| Crystal | Space group | System | Theory | Remark | Result |
|---|---|---|---|---|---|
| β-Ga$_2$O$_3$ | - | oxygen-site nitrogen, on O bonded to 3 Ga at 1.87 Å on average, magnetization 1 μB per cell at charge 0 and 0 μB per cell at charge -1, not the lowest-energy form at charge -1 | HSE06 + one-dimensional multiphonon theory | the host also self-traps holes; other routes probably dominate; such values missed their lab check badly, and real capture can be far faster | σ$_p$ (direct multiphonon, 300 K, q = -1) 1.3e-21 cm²; σ$_p$ (direct multiphonon, 150 K, q = -1) 2.9e-22 cm²; σ$_p$ (direct multiphonon, 450 K, q = -1) 1.2e-20 cm²; hole capture coefficient C$_p$ at room temperature by direct multiphonon capture, initial charge state -1 8.1e-15 cm³/s; activation energy of the hole capture cross section near 300 K for charge state -1 0.11 eV |
| beta-Si3N4 | P63/m | Ga on Si's site, net spin 1 μB at charge 0 and 0 μB at charge -1 | HSE06 + one-dimensional multiphonon theory | from an extrapolated curve; near or past the s-wave limit, so it only shows fast capture; such values missed their lab check badly, and real capture can be far faster | σ$_p$ (direct multiphonon, 300 K, q = -1) 2.3e-13 cm²; σ$_p$ (direct multiphonon, 150 K, q = -1) 4.8e-13 cm²; σ$_p$ (direct multiphonon, 450 K, q = -1) 1.5e-13 cm²; hole capture coefficient C$_p$ at room temperature by direct multiphonon capture, initial charge state -1 2.7e-06 cm³/s; activation energy of the hole capture cross section near 300 K for charge state -1 -0.03 eV |
| alpha-quartz SiO2 | P3221 | N on O's site, net spin 2 μB at charge +1 and 1 μB at charge 0 | HISS + one-dimensional multiphonon theory with HSE06 coupling | such values missed their lab check badly, and real capture can be far faster | σ$_p$ (direct multiphonon, 300 K, q = 0) 1.6e-15 cm² |
| monoclinic ZrO2 | P21/c | interstitial F, net spin 2 μB at charge +1 and 1 μB at charge 0, in a metastable form at charge 0 | HISS + one-dimensional multiphonon theory with HSE06 coupling | the same atoms are lower as another defect; the host also self-traps holes; from an extrapolated curve; near or past the s-wave limit, so it only shows fast capture; such values missed their lab check badly, and real capture can be far faster | σ$_p$ (direct multiphonon, 300 K, q = 0) 2.3e-14 cm² |